Simulation summary

compound  case  functional  remark  ¹⁷O quadrupolar coupling constant C_Q [MHz]  quadrupolar asymmetry parameter η$_{Q}$
non-crystalline InGaZnO$_{4}$  O atom (bonded to 3 In and 1 Ga; 2.81 Å from the defect) at an O vacancy holding two H (charge 0; as two H on metals; the missing O was bonded to 2 In and 1 Zn; nearest metals In at 2.0 Å, In at 2.4 Å, Zn at 3.2 Å, Ga at 3.3 Å and Ga at 3.6 Å)  r²SCAN  such values missed their lab check; a learned potential made the glass; the sign means little, as η is near 1  2.40  1